(100)-oriented Si substrate (2×1, every dimer atom bonded to one H) relative to an amorphous SiO<sub>2</sub> substrate (4.1 OH/nm²), initial uptake of SiCl4 with no inhibitor, partial pressure of the precursor: 10 Pa / transition-state theory on rev-vdW-DF2//r²SCAN+rVV10 (no better than guessing on published processes) (remark: this method missed its lab check on sticking probabilities; first steps on ideal surfaces, not a film's selectivity; one patch of a glass that a learned potential made; the limits are for a further step that takes 1 s or no time; the reference surface relaxed to a lower form; the slab has a lower form; this approach missed its lab check on selectivity; uptake on H-terminated Si may be too high) / lower bound on log10 of the ratio of the uptake rate on H-terminated Si to that on SiO<sub>2</sub> at 400 °C -6.2 / lower bound on log10 of the ratio of the uptake rate on H-terminated Si to that on SiO<sub>2</sub> at 500 °C -5.3 / lower bound on log10 of the ratio of the uptake rate on H-terminated Si to that on SiO<sub>2</sub> at 600 °C -4.6 / upper bound on log10 of the ratio of the uptake rate on H-terminated Si to that on SiO<sub>2</sub> at 400 °C -4.2 / upper bound on log10 of the ratio of the uptake rate on H-terminated Si to that on SiO<sub>2</sub> at 500 °C -3.6 / upper bound on log10 of the ratio of the uptake rate on H-terminated Si to that on SiO<sub>2</sub> at 600 °C -3.0